Computed values

r2SCAN+U gives orthorhombic CmTiMoO6 [Pna2_1, No. 33] a maximum local magnetic moment of 6.40 μB, a saturation magnetisation μ_0M_s of 0.00 T and a min(E_non-FM) − EFM of -18 meV per magnetic atom. r2SCAN predicts that hexagonal Ti2Be3Ge [P6_3/mmc, No. 194] (remark: the magnetic order is undecided) has a maximum local magnetic moment of 0.65 μB, a saturation magnetisation μ_0M_s of 0.28 T, an absolute spin polarisation at the Fermi level of 45 % and a min(E_non-FM) − EFM of 4 meV per magnetic atom. r2SCAN gives hexagonal MgCo6GaGe5 [P-6m2, No. 187] a maximum local magnetic moment of 1.06 μB, a saturation magnetisation μ_0M_s of 0.00 T, an absolute spin polarisation at the Fermi level of 0.00 % and a min(E_non-FM) − EFM of -46 meV per magnetic atom. r2SCAN gives spinel V3O4 (remark: the magnetic order is undecided) a maximum local magnetic moment of 1.74 μB and a saturation magnetisation μ_0M_s of 0.00 T. r2SCAN+U gives triclinic Na8SrCaFe6(PO4)8 [P-1, No. 2] a maximum local magnetic moment of 3.48 μB, a saturation magnetisation μ_0M_s of 0.00 T and a min(E_non-FM) − EFM of -2 meV per magnetic atom. r2SCAN predicts that Cu2TiVMo2O12 [P1] has a maximum local magnetic moment of 0.47 μB, a saturation magnetisation μ_0M_s of 0.06 T, an absolute spin polarisation at the Fermi level of 100 % and a min(E_non-FM) − EFM of 16 meV per magnetic atom. r2SCAN predicts that cubic LiTaCo2 [Fm-3m, No. 225] has a maximum local magnetic moment of 1.17 μB, a saturation magnetisation μ_0M_s of 0.00 T, an absolute spin polarisation at the Fermi level of 0.00 % and a min(E_non-FM) − EFM of -70 meV per magnetic atom. r2SCAN predicts that hexagonal V5CN4 [P-6m2, No. 187] (remark: the magnetic order is undecided) has a maximum local magnetic moment of 0.19 μB, a saturation magnetisation μ_0M_s of 0.08 T, an absolute spin polarisation at the Fermi level of 29 % and a min(E_non-FM) − EFM of 0.0 meV per magnetic atom.